Task: estimate the HISS result for cubic ZrTiMoLi in F-43m.
Answer: calculated bandgap energy 0.0 eV

Task: estimate the PBEsol result for orthorhombic ScYN2 in Pmmn.
Answer: bulk modulus B0 188 GPa

Q: What does SevenNet-0 (machine-learned potential) give for V2CuPd5 in I4/mmm?
A: The Voigt–Reuss–Hill shear modulus is 45.91 GPa, the Hill-averaged Young's modulus is 125.9 GPa, the highest zone-center phonon frequency of the computed cell is 246.3 cm-1, the ΔE_mix vs. P4/mmm VCu3 and P4/mmm VPd3 is -34.56 meV atom⁻¹, the Poisson's ratio (Hill) is 0.371 and the longitudinal sound speed in the polycrystalline material is 4.736 km/s.

Task: estimate the r2SCAN result for monoclinic Sr2PbSnO6 in P21/c (remark: without LO-TO splitting).
Answer: highest Γ-point phonon frequency 673 cm-1